Simulation summary

* Ga3Pd4Ca4 (C2/c): r2SCAN ⟨V_Bader⟩(Ca) 14.3 Å3, ⟨V_Bader⟩(Pd) 27.1 Å3, ⟨V_Bader⟩(Ga) 21.4 Å3